{"compound": "amorphous-phase InGaZnO₄", "system": "O atom (bonded to 2 In and 1 Ga; to 2 In, 1 Ga and 1 Zn without the defect; 3.46 Å from the defect) at interstitial H (charge -1; as a hydroxyl; nearest metals Zn at 2.3 Å, Ga at 2.3 Å, In at 2.6 Å, Ga at 2.7 Å and Ga at 3.2 Å)", "method": "r2SCAN meta-GGA", "remark": "not checked against measurements; a learned potential made the glass; it may ionize in a larger cell; metals trap two of the electrons, and in HSE06 such forms are almost never as stable as charge +1; includes a lasting rearrangement of the glass; without the cell's charged background, about 0.2 eV higher per unit of positive charge; with the core hole its sign may differ", "initial-state O 1s binding energy relative to the average for oxygen in the defect-free film [eV]": -0.48, "initial-state contribution to the O 1s binding energy shift, referenced to the same atom with no defect present [eV]": -0.39}